DFT results

Crystal  Symmetry  Functional  Result
tetragonal MgSc3Ir2  P4/mmm  OFR2  cell volume per atom 19 Å^3/atom
monoclinic Ca6Te2Se3  C2/m  PBEsol  cell volume per atom 29 Å^3/atom
orthorhombic Ga2AlAs3  Cmc21  PET-OMAD-S+D3(BJ) (machine-learned potential)  bulk modulus B_0 68 GPa
monoclinic LiFeO2  C2/m  HSE06  magnetic moment 1.2 μ_B/atom